a free-standing (101) film of 4 cation layers cut from anatase (I41/amd) TiO2, 2×1 cell, with 1 × (O replaced by 2 F) on each face per 39 Å² cell | LDA on r2SCAN+rVV10 geometries (remark: not checked against measurements; these methods wrongly put other TiO2 phases below rutile) | energy relative to the bulk rutile (P42/mnm) phase and free HF and H2O at 0 K: 8.6 meV per cation | bulk transformation energy from rutile (P42/mnm) to the polymorph from which the slab was cut: -35.8 meV per cation